First-principles data

| Crystal | Space group | Case | Functional | Remark | Result |
|---|---|---|---|---|---|
| uncovered (110) face of molybdenum | - | Si atom (bonded to 2 H and 2 N, and to 2 Mo of the surface) of intact adsorbed SiH2(NMe2)2, θ = 0.89 nm⁻² | r2SCAN on r2SCAN+rVV10 geometries | - | Bader charge of Si (ground state) 2.06 e; Bader charge of Si (with the core hole, counting its charge) 1.32 e; adsorbate's gain of Bader electrons with the core hole (which overstates the charge transfer) 0.92 |
| ligand-exchange pathway from BBr3 + SiH(CH3)3 to BHBr2 + SiBr(CH3)3 in the gas phase | - | - | transition-state theory with Eckart tunneling on r2SCAN-D4//ωB97X-D3(BJ) | not checked against measurements | log10 of the rate constant in cm³ molecule⁻¹ s⁻¹ (100 °C, high-pressure limit) -20.7; log10 of the rate constant in cm³ molecule⁻¹ s⁻¹ (200 °C, high-pressure limit) -19.4; log10 of the rate constant in cm³ molecule⁻¹ s⁻¹ (300 °C, high-pressure limit) -18.6; log10 of the rate constant in cm³ molecule⁻¹ s⁻¹ (400 °C, high-pressure limit) -18.0 |
| h-BN | P63/mmc | Mg on B's site next to N on B's site, at the measured lattice, charge +2, spin 1/2, about C1 symmetry, nucleus: N with 2 B at 1.39 to 1.42 Å and 1 Mg at 1.94 Å, 2.66 Å from the atom with the most spin | PBEsol on HSE06 geometries | - | isotropic ¹⁴N hyperfine coupling a 32.3 MHz; axial ¹⁴N hyperfine coupling b (A∥ = a + 2b) 10.8 MHz; quadrupole coupling eQVzz/h of ¹⁴N -1.44 MHz; net spin on the atom (in its Voronoi cell) 0.215 electrons |
| isolated Fe adatom on Nb(110) | - | - | r2SCAN+rVV10 | functionals disagree on its spin | distance to the nearest Nb atom (at the easiest hop's saddle) 2.47 Å; height above the clean surface's outermost atom (at the easiest hop's saddle) 1.89 Å; Bader charge (at the easiest hop's saddle) -0.29 e; magnitude of its Hirshfeld spin moment (at the easiest hop's saddle) 3.00 μB |
| WSi2 | I4/mmm | Cl trapped at a vacancy of W, Cl next to 5 Si | RPBE on rescaled r2SCAN geometries | not checked against measurements | binding energy of interstitial Cl to the vacancy (positive if they attract, without zero-point energy) 5.50 eV; binding energy of interstitial Cl to the vacancy (positive if they attract, with zero-point energy from r2SCAN) 5.52 eV |
| BAs | F-43m | (111) surface, 19.3 Å slab, cut between atomic planes 2.07 Å apart, with B outermost on one side and As on the other, reconstructed in a cell of 3.38 × 5.86 Å, on the side cut with B outermost, for the B atom 0.66 Å below the outermost atom | r²SCAN | may depend on the slab's thickness | Bader charge 0.08 e; shortest B-B distance 1.639 Å |
| amorphous HfO2 surface with 6.7 nm⁻² OH, modified by OH→Cl replacement at 1.7 nm⁻² | - | recoil ejection of Cl from the surface, Cl atom 2.32 Å below the topmost atom, with 2 Cl-Hf bonds to the surface, 6.859 eV recoil along the outward surface normal, 1.19 nm² cell, 0 K, single trajectory | r2SCAN molecular dynamics | a learned potential made the glass | force pulling the Cl back (at 71.74 fs) 0.74 eV/Å |
| Ti(CH3CH(CH3)O)4* -> Ti(CH3CH(CH3)O)3* + CH3CH(CH3)O* on Si-terminated C54-TiSi2(111) with 13.2×10¹⁴ H cm⁻² preadsorbed | - | A = 1.82 nm² | rev-vdW-DF2 | the layer has a lower arrangement that the search missed; the saddle has no imaginary mode on a rigid slab; the surface itself rearranges; the search may have missed a lower arrangement of the layer; may include a further rebuilding of the surface | Ti-O distance in the transition state (breaking bond) 3.87 Å; net Bader charge on the adsorbate in the transition state -0.35 e; zero-point correction to the forward barrier -0.02 eV |
| amorphous indium gallium zinc oxide with an atomic ratio of In:Ga:Zn = 2:1:1 | - | O atom (bonded to 3 In and 1 Zn; 3.95 Å from the defect) at an O vacancy (charge 0; the missing O was bonded to 3 In and 1 Zn; nearest metals In at 1.8 Å, Zn at 2.1 Å, In at 2.3 Å, In at 2.3 Å and Ga at 3.3 Å) | HSE06 on r2SCAN geometries | such values missed their lab check; a learned potential made the glass | quadrupole coupling C_Q of ¹⁷O -3.16 MHz |
| Si self-diffusion along the Σ5 (001) twist grain boundary in diamond-cubic Si | - | charge state 0 | r²SCAN | not checked against measurements | formation energy of the Si vacancy 1.60 eV; formation energy of the Si self-interstitial 2.50 eV |
| O vacancy with added H and F near the interface of SiO2 on Si0.75Ge0.25(001) strained to Si | - | d_int = 0.3 Å (in Si0.75Ge0.25, from interface #1) | HSE | one site in one model; not checked against measurements | binding energy (positive if bound) relative to a free H atom and a free F atom (charge 0 before and after) 7.36 eV; binding energy (positive if bound) relative to a free H atom and a free F atom (Fermi level at the VBM of Si0.75Ge0.25) 7.36 eV; binding energy (positive if bound) relative to a free H atom and a free F atom (Fermi level at mid-gap of Si0.75Ge0.25) 7.36 eV; binding energy (positive if bound) relative to a free H atom and a free F atom (Fermi level at the CBM of Si0.75Ge0.25) 7.36 eV |
| Cl interstitial in amorphous In-Ga-Zn-O (In:Ga:Zn = 1:2:1) | - | relative to ½Cl2 with E_F at the conduction band minimum, for a site whose q = -1 configuration is chloride, Cl bridging two In atoms at 2.56 and 2.68 Å | HISS | a learned potential made the glass; not checked against measurements; one site in one model | formation energy (charge -1) -1.71 eV |
| amorphous InZnO_x (In/Zn = 1/3) | - | In atom (bonded to 6 O; 3.38 Å from the defect) at interstitial H (charge -1; as a hydroxyl; nearest metals In at 2.4 Å, In at 2.5 Å, Zn at 2.6 Å, Zn at 2.8 Å and In at 3.0 Å) | r²SCAN | such values missed their lab check, which had only other elements; a learned potential made the glass; it may ionize in a larger cell; metals trap two of the electrons, and in HSE06 such forms are almost never as stable as charge +1 | quadrupole coupling C_Q of ¹¹⁵In -233 MHz; field-gradient asymmetry η 0.40 |
| Al3Ru2 | #139 | La diffusing by the vacancy mechanism, substitutional on the Al site, paired with V_Al | PBEsol on r2SCAN geometries | not checked against measurements | solute-vacancy binding energy (positive if they attract) 1.48 eV |
| Dy2O3 | #206 | Pt-on-Dy substitution, Wyckoff position 24d, coordinated by 6 O at an average distance of 2.28 Å | HSE | - | distance from the Pt atom to its nearest neighbour, O (charge -1) 1.99 Å; displacement of the Pt atom from the lattice site (charge -1) 0.84 Å; distance from the Pt atom to its nearest neighbour, O (charge -3) 2.00 Å; displacement of the Pt atom from the lattice site (charge -3) 1.31 Å |
| wurtzite AlN | #186 | vacancy on the N sublattice paired with a S-on-N substitution, charge state -2 | r²SCAN | leaves out electrons in basins with no nucleus | Bader charge of Al (one atom 3.4 Å from the defect's centre) 2.40 e; Bader charge of N (one atom 3.4 Å from the defect's centre) -2.42 e; Bader charge of Al (one atom 3.6 Å from the defect's centre) 2.37 e; Bader charge of N (one atom 4.0 Å from the defect's centre) -2.41 e; Bader charge of N (one atom 4.1 Å from the defect's centre) -2.42 e; Bader charge of N (one atom 4.2 Å from the defect's centre) -2.43 e |